Simulation summary

BiPdIrO6 in P42nm was studied in DFT-HSE06, where its calculated band gap equals 0.0 eV.

Sr₂YAlTe₅ in Cmc2₁ was studied in r²SCAN+rVV10, where its electron effective mass m_e* along the a direction equals 0.22 m₀, its effective electron mass in the c direction equals 0.64 m₀ and its electron m* (∥ b) equals 1.9 m₀.

Within r²SCAN+rVV10, CuVP₂S₆ in P1 is found to have a principal component of the electric field gradient at the copper site of 5.18 ×10²¹ V/m², an asymmetry parameter of the electric field gradient at Cu of 0.19, a magnitude of e²qQ/h at the Cu site of 27.6 MHz, a maximum copper nuclear quadrupole resonance (NQR) frequency of 13.9 MHz, a principal component of the electric field gradient at the vanadium site of -7.46 ×10²¹ V/m² and an asymmetry parameter of the electric field gradient at V of 0.57.

Hf₄MnGa₃ in Pmm2 was studied in DFT-r2SCAN, where its n(Hf 5d) per atom summed over filled states equals 3.0, its band center ε_5d − E_F of occupied Hf states equals -1.81 eV, its n(Mn 3d) per atom summed over filled states equals 5.6, its band center ε_3d − E_F of occupied Mn states equals -2.61 eV, its n(Ga 4s) per atom summed over filled states equals 1.0 and its band center ε_4s − E_F of occupied Ga states equals -6.97 eV.

TlBe₂WF₈ in R-3 was studied in r²SCAN+U, where its effective valence band density of states (300 K) equals 3.1e+20 per cm³, its VB1–VB2 splitting in the spin channel of the VBM equals 0.20 eV and its absolute VBM↑–VBM↓ separation equals 1.52 eV.

Within DFT-HSE06, RbHg₂InTe₄ in I222 is found to have a calculated band gap of 1.9 eV.

Within r²SCAN+rVV10, InSb₃ in Amm2 is found to have a R(450 nm) of 72 %, a R(550 nm) of 71 %, a R(633 nm) of 69 % and a R(650 nm) of 68 %.

full-Heusler Ru₂HfSn was studied in DFT-r2SCAN, where its mean Bader effective charge Q_B of Ru equals -1.02 e, its mean Bader effective charge Q_B of Hf equals 1.64 e and its mean Bader effective charge Q_B of Sn equals 0.39 e.

Within r²SCAN+rVV10, SrPt₃Bi₃ in P6₃/m is found to have a Fermi-level density of states of 0.71 per eV per atom.

Within DFT-r2SCAN, Sr₂Au₃GaSn₄ in P-4m2 is found to have a wavelength of the reflectance dip of 460 nm and a reflectivity at the dip of 50 %.

Ba₂CuIO₆ in I4/mmm was studied in DFT-HSE06, where its calculated band gap equals 0.0 eV.

Eu₂PBr in R-3m was studied in r²SCAN+rVV10, where its 11 component of the elastic stiffness tensor in Voigt notation equals 78.2 GPa, its 12 component of the elastic stiffness tensor in Voigt notation equals 18.0 GPa, its 13 component of the elastic stiffness tensor in Voigt notation equals 23.9 GPa, its 33 component of the elastic stiffness tensor in Voigt notation equals 55.9 GPa, its 44 component of the elastic stiffness tensor in Voigt notation equals 32.7 GPa and its 14 component of the elastic stiffness tensor in Voigt notation equals 11.1 GPa.